DFT results

CsAgF₂ [P3₁21] | r²SCAN | formation enthalpy -1.99 eV atom⁻¹